| compound | symmetry | functional | result | experimental value |
|---|---|---|---|---|
| lepidocrocite (FeO2H) | Cmcm | r2SCAN+U | calculated band-gap energy 2.28 eV | - |
| AuK3S2 | Ibam, no. 72 | r2SCAN+rVV10 | volume per atom 30.6 Å³/atom | - |
| Mn3Pt | P63/mmc | r²SCAN | largest site-resolved magnetic moment 3.95 Bohr magnetons; saturation magnetization 0.73 T; unsigned degree of spin polarisation at E_F 22 %; energy of the lowest non-ferromagnetic order relative to the ferromagnetic state -209.5 meV per magnetic atom | Mn3Pt (phase not stated): ordered moment 3 μB (for Mn, 77 K, atomically ordered) |
| CdHgSrF6 | P-6, no. 174 | r²SCAN | crystal density 7.33 g/cc; formation energy with respect to competing phases 27 meV/atom; cohesion energy 3.71 eV atom⁻¹ | - |
| Fe4O3H3Br5 | P1, no. 1 | r²SCAN | crystal density 4.25 g/cc; formation energy with respect to competing phases 49 meV/atom; cohesion energy 3.64 eV atom⁻¹ | - |
| Os2WLu | Pm-3m, no. 221 | r²SCAN | volume per atom 16.5 Å³/atom | - |
| CrScO2F2 | I41md, no. 109 | r²SCAN | total magnetic moment per atom 0.00 μ_B/atom | - |
| MnLi2SeS | I212121, no. 24 | HSE | calculated band-gap energy 3.78 eV | - |